Simulation summary

At the detailed balance with unit sticking on rev-vdW-DF2 level, SiCl$_{3}$OCH$_{3}$ adsorbed on a Si-terminated ZrSi$_{2}$(021) slab (axes c < a < b) (remark: this method missed its lab check on binding energies; an adsorbed state has a lower form, perhaps behind a barrier) shows a log₁₀ of the desorption rate coefficient in s⁻¹ at 200 °C of 12.7, a log₁₀ of the desorption rate coefficient in s⁻¹ at 300 °C of 13.3 and a log₁₀ of the desorption rate coefficient in s⁻¹ at 400 °C of 13.8.

At the hybrid DFT (HSE06) level, a vanadium-on-B substitution in cubic BN (charge +1, spin 1/2, about D2d symmetry, nucleus: B with 4 N at 1.55 to 1.56 Å, 5.13 Å from the atom with the most spin, mean of 8 alike) shows a ¹¹B nuclear quadrupole coupling eQV_zz/h of -0.08 MHz and a local spin population from Voronoi analysis of 0.000 electrons.

At the ωB97M-V/SMD//B3LYP-D4 level, Sn-O bond breaking in Sn(CH$_{3}$)(OH)$_{2}$-OSn(OH)$_{2}$CH$_{3}$ by aqueous HF$_{2}$⁻, as a cluster model of a tin-oxo resist (plus 3 explicit H2O, etchant conc. 1 M, route beginning with attachment of the incoming group to the metal) (remark: this method missed its lab check; the change with temperature is unreliable; the metal has fewer neighbors than in many solids, so may react far more easily than its film; the metal may hold too few waters; ωB97M-V's barriers on metals are below measured ones; forms with a further bridge, which can be much lower, were left out) shows a Gibbs free energy barrier at 80 °C (largest rise from the reactants or any preceding minimum) of 26.8 kJ/mol and a log₁₀(k$_{TST}$/s⁻¹) per bond (80 °C, [etchant] = 1 M) of 8.9.

According to HSE06 ΔSCF on r2SCAN+rVV10 geometries, a surface F atom (bonded to Hf; accepting an H bond from O; 1.6 Å below the adsorbate-free surface's top heavy atom) beside intact adsorbed EtOH on amorphous HfO$_{2}$ surface with F at an areal density of 6.7 atoms/nm² (surface coverage 0.84 nm⁻²) (remark: its lab check passed, but had no case like this; one small patch, and a learned potential made the glass; the surface is metastable, as it has a lower form; a bond of the surface opens) has a BE(F 1s) relative to E$_{vac}$ of the surface prior to adsorption (single-line experimental calibration) of 690.79 eV.

According to hybrid DFT (HSE06), Al on Ti's site next to F on O's site in rutile TiO2 (P42/mnm) (charge -1, spin 1/2, about C1 symmetry, nucleus: O with 3 Ti at 1.88 to 2.04 Å, 2.04 Å from the atom with the most spin, mean of 2 alike) has an isotropic ¹⁷O hyperfine constant A$_{iso}$ of 5.20 MHz, an axial component of the ¹⁷O hyperfine tensor, (A∥ − A$_{iso}$)/2 of -2.32 MHz, a ¹⁷O C$_{Q}$ of 1.34 MHz, a quadrupolar asymmetry parameter η$_{Q}$ of 0.88, a local spin population from Voronoi analysis of 0.015 electrons and a local s-channel spin population (PAW-sphere projection) of -0.001 electrons.

According to r2SCAN+rVV10 on rescaled rev-vdW-DF2 geometries, a substitutional Pd atom in the top layer of Cu(100) (remark: the same calculation in rev-vdW-DF2 missed its lab check on pure metals) has a substitution energy of Pd for Cu relative to bulk Pd and bulk Cu of -0.45 eV and a solute segregation energy (zero at the corresponding site 5.4 Å deep, negative where this site is more stable) of -0.08 eV.

At the ωB97X-D3(BJ) level, gaseous IrH(Me-amd)(OH)(CO) (Me-amd: N,N'-dimethylacetamidinate) shows a net dipole moment of 4.00 D.

At the DFT (LDA) level, the polar Pca2₁ phase of Hf$_{0.5}$Zr$_{0.5}$O$_{2}$ with 6.25 cat.% Ca and 12.5 cat.% Ta (relaxed lattice parameters and positions (zero stress), one Hf$_{13}$Zr$_{13}$Ta$_{4}$Ca$_{2}$O$_{64}$ SQS, no configurational averaging) (remark: not checked against measurements) shows an a lattice parameter of 5.199 Å, a lattice constant b of 4.990 Å and a c-axis lattice parameter of 5.019 Å.